Calculated properties

compound & space group & theory & bulk modulus [GPa] \\
\hline
FePtNi & C2, #5 & GGA-PBEsol & 231 \\
Ga$_6$AsP$_4$Sb & P1, #1 & MACE-MPA-0 (machine-learned potential) & 63 \\
SrCuAs & P-6m2 & GGA-PBEsol & 65 \\
BaPtAuBiSb & P2$_1$/m, #11 & SevenNet-l3i5 (machine-learned potential) & 60 \\
Co2PtNi6 & C2/m & PET-OMat-S (machine-learned potential) & 191 \\
Zr$_2$WGe$_2$ & P4/mbm, #127 & PET-OMAD-S (machine-learned potential) & 160 \\
Fe$_2$Co$_3$Ir$_7$ & Cmmm, #65 & GGA-PBEsol & 284 \\
Ta2NbCo2Mo4 & C2/m & MACE-MPA-0 (machine-learned potential) & 216 \\
Hf$_2$Zr$_2$Zn$_2$In$_5$ & Pm, #6 & r²SCAN & 100 \\
SrPo & Fm-3m & rev-vdW-DF2 & 31 \\
Pt$_4$Si & P4/nmm, #129 & SevenNet-0 (machine-learned potential) & 228 \\
Zr$_3$Pt$_2$PdAlIn$_2$ & Amm2, #38 & MACE-MPA-0 (machine-learned potential) & 122 \\